PBEsol ΔSCF on r²SCAN+rVV10 geometries predicts that a surface Al atom (bonded to 3 N, and to Co of the adsorbate; 0.1 Å above the adsorbate-free surface's top heavy atom) beside reacted dicobalt hexacarbonyl tert-butylacetylene (rearranged) on pristine AlN(10$\bar{1}$0) (adsorbed at a surface density of 0.59 × 10¹⁴ per cm²) (remark: its lab check passed, but had no case like this; other products may be lower) has an Al 2p3/2 core-level shift with respect to the substrate line of 0.99 eV.